Calculated properties

RPBE on r2SCAN geometries gives one impact of a neutral 25 eV Xe atom on monoclinic HfO2(-111) after fluorination to a coverage of 18.3 F/nm² (perpendicular incidence, target point 0.1 Å from the highest Hf, line 0.54 Å from F lying 1.8 Å above the top and 0.10 Å from Hf lying at the top, substrate at 0 K, snapshot at the projectile's force maximum) (remark: not checked against measurements; one trajectory, not a mean) a potential energy with respect to the substrate at rest and the projectile at infinite separation of 14.04 eV.
r2SCAN gives V_Ga at the P core of the 30° Shockley partial dislocation in gallium monophosphide (GaP) (#216) (Burgers vector 1/6⟨112⟩, line along ⟨110⟩, glide plane (111), core structure: glide set, with its core atoms paired along the line, one defect per 15.4 Å of line) (remark: this method missed its lab check in Si; includes the potential of a charged line, which depends on the cell; a neighbour fills the vacancy at the core or in the bulk) a defect–dislocation interaction energy at E_F = E_g/2 above the VBM, attraction counted as positive, charge -1 at the core and -2 in bulk of 1.14 eV, a binding energy to the dislocation in charge state +1 (positive = attractive) of 1.27 eV, a binding energy to the dislocation in charge state -1 (positive = attractive) of 1.48 eV, a binding energy to the dislocation in charge state -2 (positive = attractive) of 1.36 eV and a binding energy to the dislocation in charge state -3 (positive = attractive) of 1.27 eV.
harmonic transition-state theory on r2SCAN+rVV10//rev-vdW-DF2 gives SiF2I_ads → SiF2_ads + I_ads on silicon-terminated Mo5Si3(110) (remark: the same calculation in rev-vdW-DF2 missed its lab check on barriers) a log10 k_fwd (s⁻¹) at 200 °C of 10.0, a log10 k_fwd (s⁻¹) at 300 °C of 10.4, a log10 k_fwd (s⁻¹) at 400 °C of 10.7 and a log10 of the reverse reaction rate per site in s⁻¹ at unit coverages and 300 °C of 0.9.
r2SCAN+rVV10 predicts that the etch step *SnF2 + HCl(g) → *SnF2-Cl + H (on 1 O) (HCl splitting its H-Cl bond) on fluorinated (110) surface of rutile SnO2, with terminal and bridging F at 4.7 and 4.7 nm⁻² respectively (site Sn initially bonded to O at 2.02, 2.02, 2.03, 2.03 Å and F at 2.08, 2.08 Å, 1.29 nm² cell) (remark: sensitive to the slab's thickness) has a new Sn-Cl bond length in the product of 2.45 Å.
optB88-vdW on rev-vdW-DF2 geometries gives an ordered monolayer of the carboxylic acid C13H26O2 (R-COOH → RCOO* + ½ H2, R = dodecyl) on bare WC(0001), ending in W (3.9 molecules/nm², 2 per cell) (remark: this kind of calculation missed its lab check; such changes were mostly too negative; noisy by about 0.05 eV; a carboxylate has bent over, and binds through its carbon too) a work function shift ΔΦ on coating of -1.31 eV.
harmonic transition-state theory on rev-vdW-DF2 gives NH2NH* dissociation to NH2N* + H* at the (100) surface of rhodium (remark: this method missed its lab check on barriers) a log10 k_fwd (s⁻¹) at 200 °C of 5.0, a log10 k_fwd (s⁻¹) at 300 °C of 6.6, a log10 k_fwd (s⁻¹) at 400 °C of 7.8 and a log10 of the reverse reaction rate per site in s⁻¹ at unit coverages and 300 °C of 3.4.
r2SCAN gives an O atom (bonded to 4 Zn; 3.29 Å from the defect) at interstitial H (charge +1; as a hydroxyl; nearest metals Zn at 2.6 Å, Zn at 2.6 Å, Zn at 2.7 Å, Zn at 3.1 Å and Ga at 3.4 Å) in amorphous gallium zinc oxide with an atomic Ga:Zn ratio of 1:5 (remark: such values missed their lab check; a learned potential made the glass; includes a lasting rearrangement of the glass) a ¹⁷O quadrupole coupling C_Q (eQV_zz/h) of 1.20 MHz and an asymmetry parameter η of the electric field gradient tensor of 0.78.
HSE06 on r2SCAN geometries gives an H atom (neighbours Ga at 1.63 Å (which has 3 O), Zn at 1.83 Å (4 O); nearest O at 2.59 and 2.61 Å) at an O vacancy holding one H (charge -1; as H on metal; the missing O was bonded to 1 In, 1 Ga and 1 Zn; nearest metals Zn at 1.9 Å, Ga at 1.9 Å, In at 2.2 Å, Ga at 3.2 Å and In at 3.7 Å) in amorphous indium gallium zinc oxide with an atomic ratio of In:Ga:Zn = 3:2:1 (remark: such values missed their lab check, which had only other elements; a learned potential made the glass; metals trap two of the electrons, and in HSE06 such forms are almost never as stable as charge +1) a ²H NMR quadrupolar coupling parameter C_Q of 0.077 MHz and an asymmetry parameter η of the electric field gradient tensor of 0.12.